{"compound": "pristine GaN(10-10)", "system": "surface N atom (bonded to 3 Ga, and to Al of the adsorbate; level with the adsorbate-free surface's top heavy atom; one of 2 alike) beside intact adsorbed AlCl3, θ = 1.01 nm⁻²", "method": "r2SCAN on r2SCAN+rVV10 geometries", "remark": "at best metastable, as a reacted form is lower", "N Bader charge (ground state) [e]": -1.72, "Bader charge of N with the core hole (hole charge included) [e]": -1.41}